Formula; Space group; Case; Method; Remark; Result
bare Mo(110); -; C atom (bonded to 3 C, and to Mo of the surface) of intact adsorbed (2,4-dimethylpentadienyl)(ethylcyclopentadienyl)ruthenium, coverage 0.89 per nm²; r²SCAN+rVV10; partly dissociated, with a bond stretched by over 18%; "d_min(C–C) 1.50 Å; longest C–C bond length 1.52 Å; C–Mo bond length to the surface 2.23 Å; vertical offset Δz from the highest non-H atom of the pre-adsorption surface 2.2 Å"
zincblende boron nitride; -; vanadium-for-B substitution, net spin 1 μB at charge +1 and 2 μB at charge 0; DD-r²SCAN; such values missed their lab check; "vertical emission energy for recombination of a conduction band electron with the defect in charge state +1 3.97 eV; E_abs for electron photoemission to the conduction band from q = 0 (vertical) 5.08 eV; vertical emission energy for radiative hole capture at charge state 0 1.60 eV; vertical photoionization energy for hole emission from charge state +1 2.71 eV"
Sn-doped 2H-WS2 (P63/mmc) with 4.17% of W sites substituted (7.7×10²⁰ cm⁻³); -; bulk layered crystal, periodic array of neutral dopants, at the undoped r2SCAN+rVV10 lattice, no spin-orbit coupling; LAK on r²SCAN+rVV10 geometries; "not checked against measurements; its carriers are neither clearly free nor bound"; "energy of the electron valley a fraction 0.25 from K toward H, referenced to the CBM, undoped host 0.163 eV; doping-induced change in the energy of the conduction valley at 0.25 of the way along K→H relative to the CBM -0.039 eV"
amorphous In-Zn oxide (In:Zn = 5:1); -; "In atom (neighbours O at 2.07, 2.14, 2.17, 2.22 and 2.34 Å; H at 1.82 Å; nearest metal In at 3.17 Å; 1.82 Å from the defect) at interstitial H (charge -1; as H on metal; nearest metals In at 1.8 Å, In at 1.9 Å, Zn at 2.2 Å, Zn at 3.5 Å and In at 3.5 Å)"; r2SCAN; "not checked against measurements; a learned potential made the glass; usually not the lowest form at this charge; without the cell's charged background, about 0.2 eV higher per unit of positive charge; with the core hole its sign may differ"; "initial-state In 1s binding energy relative to the average for indium in the defect-free film -0.27 eV; In 1s binding energy shift in the initial-state approximation, relative to the same atom without the defect 0.40 eV"
AlN(0001) with 3/4 ML of F (1 ML = one per top-layer Al atom); -; "surface Al atom (bonded to 3 N, and to P of the adsorbate; 1.7 Å below the adsorbate-free surface's top heavy atom) beside intact adsorbed PH3, coverage 1.00 per nm²"; HSE06 ΔSCF on r²SCAN+rVV10 geometries; "its lab check passed, but had no case like this; the slab has an unscreened polarization field; the slab's own field lowers the top's lines by roughly 0.55 eV against the substrate's; a bond of the surface opens"; Al 2p3/2 CLS relative to the substrate component 0.01 eV
rutile SnO2; P42/mnm; Al on Sn's site next to Zn on Sn's site, charge -2, spin 1/2, about Cs symmetry, nucleus: O with 1 Al at 1.96 Å and 2 Sn at 2.05 to 2.06 Å, 2.69 Å from the atom with the most spin, mean of 2 alike; r²SCAN on HSE06 geometries; in a test radical the isotropic part was over 25% off the all-electron value; "isotropic part of the ¹⁷O hyperfine tensor -5.11 MHz; anisotropic ¹⁷O hyperfine coupling constant b (A∥ = a + 2b) -6.17 MHz"
(110) face of bare niobium; -; ordered monolayer of the phosphonic acid C4H11O3P (R-PO(OH)2 → RPO3H* + ½ H2, R = butyl), 3.72 molecules per nm², 2 per cell; BEEF-vdW on rev-vdW-DF2 geometries; not checked against measurements; "reaction energy per molecule relative to the uncoated surface and gas-phase molecules (negative = favorable) -2.90 eV; substrate work function before coating 4.68 eV"
fluorinated m-HfO2(-111) with 18.3 F/nm²; -; "reaction Hf* + F* + Zn(C2H5)2(g) → Hf(C2H5)* + ZnF(C2H5)(g) at a top Hf atom (originally bonded to 6 F; already out on the surface, 6.3 Å from its lattice site), in a rebuilt form of the surface, 1.31 nm² cell"; rev-vdW-DF2//r²SCAN+rVV10; "not checked against measurements; the surface has many rebuilt forms, and lower ones may exist; the surface is metastable, as it has a lower form"; reaction energy of the ligand's uptake 1.06 eV
yttrium; P6_3/mmc; cleavage on the (10-10) plane, cut between atomic planes 2.13 Å apart; r2SCAN; a lower, probably false magnetic state was set aside; "traction at a rigid opening displacement of 1.4 Å 8.52 GPa; traction at a rigid opening displacement of 1.9 Å 6.65 GPa; traction at a rigid opening displacement of 2.6 Å 3.99 GPa; traction at a rigid opening displacement of 3.6 Å 1.54 GPa"
[TiO(C2H4NO2)2(OH)]− in water; -; "distorted octahedral, singlet, ligand bound by 2 amine N and 2 carboxyl O; ligand, in any protonation state: glycinate"; B3LYP-D4/C-PCM with no outer waters; -; "O–H bond length of the H with the most positive partial charge 0.968 Å; vibrational zero-point energy 410.1 kJ mol⁻¹; coordination number of titanium 6"
nickel monoaluminide; Pm-3m; randomly placed Cl atoms on Ni sites, 11.8 per 100 lattice sites, or 24% of the Ni sites; PBEsol; "the lattice partly rebuilt itself on relaxing; a cell changed shape, which a film might not allow"; "smallest nearest-neighbour separation between chlorine atoms 2.71 Å; minimum interatomic distance r_min for Cl-Ni pairs 2.15 Å; minimum interatomic distance r_min for Cl-Al pairs 2.16 Å; smallest nearest-neighbour separation between nickel atoms 2.33 Å; minimum interatomic distance r_min for Ni-Al pairs 2.23 Å; smallest nearest-neighbour separation between aluminum atoms 2.52 Å"
Si dangling bond (backed by three Si) with Al in place of the Si near the interface of SiO2 on Si0.75Ge0.25(001) strained to Si; -; 0.8 Å into the Si0.75Ge0.25 from interface 2; r2SCAN; "one site in one model; one charge is only metastable; the same calculation in HSE06 missed its lab check"; thermodynamic charge-state transition energy (0/-1) from the valence band top of Si0.75Ge0.25 0.79 eV
tungsten carbide; P-6m2; interstitial Br (Br_{i}), another low site, Br takes a site of C and pushes that atom out, Br next to 6 W and 9 C, host C displaced off the lattice sites, 0.07 Å from the nearest ideal C site; r2SCAN; -; "closest Br-W contact 2.38 Å; closest Br-C contact 2.83 Å"
Si(111), with one OH on each top Si atom, after replacing 7.8 OH per nm² by Cl; -; removal of one surface atom as SiCl4(g), 1.15 nm² cell; rev-vdW-DF2//r²SCAN+rVV10; "not checked against measurements; an upper bound; its electronic state is in doubt"; energy required for removal at the least strongly held site found, any ligands being taken from the surface 6.02 eV
aqueous [Cu(C6H5O3)(H2O)4]⁺; -; "octahedral, doublet, ligand bound by 1 carbonyl O and 1 phenolic O; ligand, in any protonation state: maltolate"; ωB97M-V/SMD//B3LYP-D4 with no outer waters; -; "Cu partial atomic charge (IAO) 1.43 e; intrinsic atomic orbital charge on the maltolate ligand -0.68 e; mean IAO partial charge on the H₂O ligands 0.06 e; highest IAO charge on any H atom 0.439 e; Cu atomic spin density 0.77"
nitrided Si(001)/SiO2 stack; -; "Si atom (bonded to 1 Cl at 2.06 Å and 3 Si at 2.34 to 2.39 Å; bonded to the added Cl; 1.4 Å into the Si from the interface) at a Si dangling bond (backed by three Si) with added Cl (charge 0; 0.4 Å into the Si from the interface) in a stack"; PBEsol ΔSCF on HSE06 geometries; "atoms' shifts narrowly missed their lab check; one small model of the interface; the frozen core made Si's shifts 12% too large in test molecules"; "E_B(Si 2p, with defect) − E_B(Si 2p, same atom without defect) 0.68 eV; initial-state contribution to the Si 2p core-level shift relative to the same atom without the defect 0.71 eV; final-state relaxation contribution to the Si 2p BE shift vs. the same atom with no defect -0.03 eV"
protonolysis reaction SiCl(CH3)3(g) + CH3CH2OH(g) → SiCl(CH3)2(OCH2CH3)(g) + CH4(g); -; -; PW6B95-D3(BJ)//ωB97X-D3(BJ); the same calculation in ωB97M-V missed its lab check on activation energies; singlet TS enthalpy relative to isolated reactants (T = 298 K) 153.8 kJ mol⁻¹
alpha-Al2O3; R-3c; F on O's site next to Mg on Al's site, charge +1, spin 1/2, about C1 symmetry, nucleus: Al with 6 O at 1.85 to 1.95 Å, 1.94 Å from the atom with the most spin; PBEsol on HSE06 geometries; HSE06, which gave the structure, may spread the hole too far; "²⁷Al C_Q 2.76 MHz; site spin magnetisation (Voronoi-cell integration) -0.003 electrons"
beta-gallium oxide; C2/m; S-for-O substitution (SO), threefold (two octahedral Ga neighbors) O site, charge +2, S relaxed off the site, no free-carrier scattering, averaged over directions; PBEsol (partly with r²SCAN force constants) + T-matrix and Boltzmann transport; "the same calculation in r2SCAN missed its lab check on dopants that give free carriers; the defect's scattering is probably a little low"; "defect concentration giving Δκ_L/κ_L,0 = −10% at 300 K 3.7e+19 per cm³; defect concentration giving Δκ_L/κ_L,0 = −50% at 300 K 6.1e+20 per cm³"
protonolysis reaction Pt(CH3)2(CO)2(g) + N2H4(g) → Pt(NH2NH)(CH3)(CO)2(g) + CH4(g); -; -; transition-state theory with Eckart tunneling on PBE0-D3(BJ)//ωB97X-D3(BJ); the same calculation in ωB97M-V missed its lab check on rates; "log10(k_∞/cm³ molecule⁻¹ s⁻¹) at 100 °C -36.7; log10(k_∞/cm³ molecule⁻¹ s⁻¹) at 200 °C -32.2; log10(k_∞/cm³ molecule⁻¹ s⁻¹) at 300 °C -29.1; log10(k_∞/cm³ molecule⁻¹ s⁻¹) at 400 °C -26.9"
clean InN (11-20); -; "reaction N2H4(g) → N2H3* + H* (dissociative adsorption; N2H3 goes to the In atom and H to the N atom) at two bonded surface atoms (bare In and bare N), 1.40 nm² cell"; ωB97M-V//r²SCAN+rVV10; "r2SCAN+rVV10 missed its lab check on barriers; a higher saddle may lie on the way"; "reaction barrier, largest energy increase from a minimum to a saddle 1.15 eV; apparent activation energy (TS relative to the separated reactants) -0.87 eV; E_b,rev from an intermediate state 0.79 eV"
N vacancy near the interface of SiO2 on the polar faces of GaN; -; 0.7 Å into the GaN from interface 2, the N face, (000-1), of GaN against SiO2, total charge +1, reaction: among the atoms of the N vacancy + H2, a step that breaks Ga-H and Si-H and forms Ga-H and Si-H; r²SCAN + harmonic transition-state theory; "one path at one site in one model; a more direct path may be much lower; only H's modes are counted, with one too many at the saddle; no tunnelling; not checked against measurements"; "deuterium kinetic isotope effect (k_H/k_D) on the forward rate constant at 125 °C 1.4; deuterium kinetic isotope effect (k_H/k_D) on the forward rate constant at 400 °C 1.2"
a-InGaZnO (In:Ga:Zn = 2:1:3); -; "O atom (bonded to 1 In, 1 Ga and 2 Zn; to 1 Ga and 2 Zn without the defect; 3.08 Å from the defect) at an O vacancy (charge 0; the missing O was bonded to 1 Ga and 2 Zn; nearest metals Ga at 1.4 Å, Zn at 1.5 Å, Zn at 2.1 Å, Zn at 3.1 Å and In at 3.5 Å)"; r2SCAN; "not checked against measurements; a learned potential made the glass; with the core hole its sign may differ"; "initial-state O 1s binding energy relative to the average for oxygen in the defect-free film -0.04 eV; O 1s binding energy shift in the initial-state approximation, relative to the same atom without the defect -0.09 eV"
formation of a rearranged Mg(NiPr2)⁺ ion via e⁻ + MgCl(NiPr2) → Mg(NiPr2)⁺ + Cl + 2e⁻ in the gas phase; -; -; ωB97M-V//ωB97X-D3(BJ); not checked against measurements; 0 K thermochemical threshold energy 11.38 eV